Formula  Symmetry  System  Method  Theoretical band gap [eV]
PbVAsO6  P312  (11-20) surface, 10.0 Å film  HSE06  2.9
Ag2SnS2Te  Cmc21  -  HSE06  1.0
GaAl3Ag4Te8  P1  -  r2SCAN-L  1.1
Ru4Ni  Immm  (010) surface, 5.5 Å film  r2SCAN+rVV10  0.0